Computed values

- Li6LaYBi4 [P2/m], neutral Li interstitial, 24-atom cell, from the pure elements: PW91 E_f 0.71 eV
- tetragonal GePb2 [No. 119], neutral germanium vacancy, 30-atom simulation cell, Pb-rich chemical potentials: DFT (PBE) E_f 0.67 eV
- monoclinic ordered Ga0.125Al0.875N [No. 8], neutral aluminum vacancy (site 6 of 7), 32-atom supercell, elemental reference states: r2SCAN meta-GGA (remark: doubtful: it includes the strain energy of another functional's geometry) E_f 9.35 eV
- orthorhombic ZrNb2TaSi8 [No. 21], neutral silicon vacancy (next to 3 Nb, 9 Si and 2 Zr), 36-atom supercell, elemental reference states: DFT (PBE) E_f 1.83 eV
- Mg2CdZnO4 [P1], neutral O vacancy (site 8 of 8), 32-atom cell, from the pure elements: DFT-LDA (remark: doubtful: it includes the strain energy of another functional's geometry) E_f 5.41 eV
- tetragonal Li2HgI4 [No. 111], neutral lithium vacancy, 28-atom supercell, elemental reference states: DFT-LDA (remark: doubtful: it includes the strain energy of another functional's geometry) E_f 3.44 eV
- monoclinic ordered Hg0.5Zn0.5S [No. 8], neutral mercury-on-zinc antisite (site 1 of 3), 36-atom supercell, elemental reference states: DFT (PBE) E_f 1.37 eV
- rhombohedral GaBAs2 [No. 160], neutral arsenic-on-boron antisite, 28-atom supercell, elemental reference states: r2SCAN meta-GGA E_f 0.79 eV
- monoclinic ordered In0.4Al0.6Sb [No. 8], neutral antimony vacancy (site 3 of 5), 30-atom supercell, elemental reference states: PBE+D3(BJ) (remark: doubtful: it includes the strain energy of another functional's geometry) E_f 3.24 eV
- hexagonal ZnTe [No. 186], neutral tellurium vacancy (site 2 of 2), 32-atom simulation cell, Te-rich chemical potentials: r2SCAN meta-GGA (remark: doubtful: it includes the strain energy of another functional's geometry) E_f 3.30 eV
- rhombohedral ordered Ga0.5Al0.5P [No. 160], neutral aluminum-on-gallium antisite, 28-atom supercell, elemental reference states: MACE-MPA-0 (machine-learned potential) E_f -0.41 eV
- Ruddlesden–Popper Sr3Ti2O7 [I4/mmm], neutral Ti vacancy, 24-atom cell, from the pure elements: SevenNet-l3i5 (machine-learned potential) E_f 14.68 eV
- anatase HfO2, neutral oxygen vacancy, 30-atom simulation cell, O-rich chemical potentials: SevenNet-l3i5+D3(BJ) (machine-learned potential) E_f 6.95 eV
- ZrTiSi4 [Amm2], neutral Ti vacancy, 30-atom cell, from the pure elements: DFT (PBEsol) E_f 2.99 eV
- AlIn2GaO6 [P-6m2], neutral O vacancy (next to 1 Ga and 3 In), 40-atom cell, from the pure elements: r2SCAN meta-GGA (remark: doubtful: it includes the strain energy of another functional's geometry) E_f 4.85 eV
- tetragonal Al3PAs2 [No. 119], neutral aluminum interstitial, 30-atom supercell, elemental reference states: MS2 (remark: doubtful: it includes the strain energy of another functional's geometry) E_f 4.14 eV
- trigonal WMoSe2Te2 [No. 156], neutral molybdenum interstitial, 24-atom supercell, elemental reference states: rev-vdW-DF2 E_f 4.76 eV
- trigonal Cd2Sb2Te5 [No. 164], neutral tellurium interstitial, 36-atom supercell, elemental reference states: PET-OMat-S+D3(BJ) (machine-learned potential) E_f 1.94 eV
- monoclinic C [No. 12], neutral vacancy (site 1 of 2), 36-atom supercell, elemental reference states: AIREBO (force field) (remark: doubtful: it includes the strain energy of another functional's geometry) E_f 7.72 eV
- Ga2CO [P3m1], neutral Li interstitial, 36-atom cell, from the pure elements: DFT (PBEsol) E_f -0.64 eV
- orthorhombic In3Al3AsSb5 [No. 25], neutral antimony vacancy (site 1 of 5), 24-atom supercell, elemental reference states: r2SCAN+D3(BJ) (remark: doubtful: it includes the strain energy of another functional's geometry) E_f 3.16 eV
- 2H-WSe2, neutral selenium vacancy, 24-atom simulation cell, W-rich chemical potentials: DFT-LDA (remark: doubtful: it includes the strain energy of another functional's geometry) E_f 2.54 eV
- orthorhombic ScTiN2 [No. 59], neutral nitrogen vacancy (next to 4 Sc and 2 Ti), 32-atom supercell, elemental reference states: SCAN (remark: doubtful: it includes the strain energy of another functional's geometry) E_f 3.93 eV
- cubic Nb3Ir [No. 223], neutral niobium vacancy, 32-atom simulation cell, Ir-rich chemical potentials: PET-MAD-S 1.6 (machine-learned potential) E_f 2.26 eV